Within r²SCAN, a Zn atom (bonded to 4 O; to 5 O without the defect; 2.48 Å from the defect) at an O vacancy holding two H (charge +2; as one H on metal and a hydroxyl; the missing O was bonded to 2 In, 1 Ga and 1 Zn; nearest metals Ga at 2.0 Å, In at 2.2 Å, Zn at 2.5 Å, In at 2.5 Å and Zn at 3.2 Å) in amorphous InGaZnO4 (remark: not checked against measurements; a learned potential made the glass; without the cell's charged background, about 0.2 eV higher per unit of positive charge; with the core hole its sign may differ) is found to have an initial-state Zn 1s core-level shift (CLS) from the mean Zn binding energy in the defect-free film of 0.13 eV and a Zn 1s binding energy shift in the initial-state approximation, relative to the same atom without the defect of 0.35 eV.